Q: What does r2SCAN+rVV10 give for the (0001) surface of YTc2 (P63/mmc)?
A: The work function is 2.80 eV.

Q: What does r2SCAN give for the (104) surface of Sc4AgCd3 (P4/mmm)?
A: The work function is 3.90 eV.

Q: What does r2SCAN+rVV10 give for the (010) surface of NiPd₂Te₂ (nickel palladium telluride) (#72) (nonmagnetic calculation)?
A: The work function is 4.68 eV.

Task: estimate the r2SCAN+rVV10 result for the (310) surface of In₅Bi₂Te (indium bismuth telluride) (#140).
Answer: work function 4.35 eV